Simulation summary

Si(001)-(2×1):H with non-rebonded SB steps, reaction Cl(g) + H* → HCl(g) (abstraction by a radical) at a surface Si atom at a step's edge, surface supercell of 4.73 nm² by rev-vdW-DF2//r2SCAN+rVV10 (remark: not checked against measurements; other bonds change too) → reaction energy (from the separated reactants to the separated products) -1.15 eV, reaction energy (from the separated reactants to the adsorbed products, before desorption) -1.39 eV, desorption energy of the gaseous product 0.25 eV
ionizing electron–TiCl(OH)$_3$ collision in the gas phase that yields the TiCl(OH)$_2$ cation, a neutral OH fragment and 2 free electrons by ωB97M-V//ωB97X-D3(BJ) (remark: not checked against measurements) → thermochemical threshold energy at 0 K 12.37 eV
bare a-InGaZnO$_4$, surface Zn atom (bonded to 3 O, and to N of the adsorbate; 1.7 Å below the adsorbate-free surface's top heavy atom) beside intact adsorbed aniline, areal coverage of 0.86 per square nanometer by PBEsol ΔSCF on r2SCAN+rVV10 geometries (remark: its lab check passed, but had no case like this; one small patch, and a learned potential made the glass; its calibration, in a metal, may not carry over) → core-level Zn 2p3/2 binding energy (from the vacuum level of the adsorbate-free surface, calibrated to one measured line) 1027.30 eV
hydroxylated monoclinic HfO2(-111), with 2.3 terminal OH and 2.3 bridging OH per nm², reaction O-H* + SiMe3(NMe2) → O-SiMe3* + HNMe2 (SiMe3(NMe2) = (dimethylamino)trimethylsilane), 1.31 nm² cell by HSE06-D3(BJ)//r2SCAN+rVV10 (remark: r2SCAN+rVV10 missed its lab check on barriers; the adsorbed and transition states count from slightly different forms of the surface; the reference surface relaxed to a lower form) → activation barrier (from the adsorbed state) 0.77 eV
amorphous mixed oxide of indium, gallium and zinc in the atomic proportions 3:1:2, In atom (with a share of the trapped electrons; neighbours O at 2.27, 2.33 and 2.35 Å; nearest metal Zn at 3.32 Å; 1.66 Å from the defect) at an O vacancy (charge 0; the missing O was bonded to 2 In and 1 Ga; nearest metals In at 1.7 Å, In at 2.3 Å, Ga at 2.4 Å, Ga at 3.1 Å and Zn at 3.5 Å) by DFT-r2SCAN (remark: a learned potential made the glass; it may ionize in a larger cell) → gain of s electrons in the atom's sphere (relative to the same atom without the defect) 0.29
the reaction Al(CH3)* + H* → Al* + CH4* on Ru(0001) by rev-vdW-DF2 (remark: this method puts whole depositions too far uphill) → reaction energy (each species adsorbed separately) 0.71 eV
CCHCHCHCO adsorbed on the Pt(111) surface by r2SCAN+rVV10//rev-vdW-DF2 (remark: the same calculation in rev-vdW-DF2 missed its lab check) → formation energy (against CH4(g), H2O(g) and H2(g)) 5.83 eV
thermal ALD of rhodium on Rh(211) with Rh(CH$_2$CHCH$_2$)(CO)$_2$ as the precursor, followed by O$_3$ and then H$_2$, doses: 10 Pa for 2 s then 100 Pa for 10 s then 100 Pa for 10 s, with 5 s purges by a mean-field microkinetic model on rev-vdW-DF2 (worse than guessing on published processes) (remark: this model missed its lab check; every site acts as a step edge in the model; the precursor already loosens a ligand as it lands; the model has no sink for the precursor's carbon, so any that stays limits growth; no sign that the precursor is stable; the precursor may go on decomposing, so the real window may end far lower; the film may be impure) → highest temperature of the ALD window (scanned from 50 to 400 °C) 400 °C